PBEsol on HSE06 geometries run on disilicon dinitride oxide (Si2N2O) [Cmc2_1], O antisite on the N site paired with a N antisite on the O site, charge state -1, total spin 1/2, approximate point group C1 (remark: this charge is never the stable one) finished: spin population summed over all N atoms = 0.23 electrons, spin population summed over all O atoms = 0.14 electrons, spin population summed over all Si atoms = 0.63 electrons
HSE06 run on rutile tin dioxide, N atom occupying an O lattice site paired with a N atom occupying an O lattice site, q = -1, S = 1/2, approximate Cs symmetry finished: spin population summed over all N atoms = 0.96 electrons, spin population summed over all O atoms = 0.05 electrons, spin population summed over all Sn atoms = -0.02 electrons
DD-PBE0 on HSE06 geometries run on zircon-type ZrSiO4, N atom occupying an O lattice site paired with a N atom occupying an O lattice site, charge state -1, total spin 1/2, approximate point group C1 (remark: this charge is never the stable one) finished: spin population summed over all N atoms = 0.91 electrons, spin population summed over all O atoms = 0.08 electrons, spin population summed over all Si atoms = 0.01 electrons, spin population summed over all Zr atoms = -0.01 electrons
PBEsol on HSE06 geometries run on beta-Si3N4 [P63/m], Si on N's site next to Ti on Si's site, charge 0, spin 1/2, on the N site with 3 Si at a mean 1.73 Å, about Cs symmetry finished: spin population summed over all N atoms = 0.11 electrons, spin population summed over all Si atoms = 0.11 electrons, spin population summed over all Ti atoms = 0.78 electrons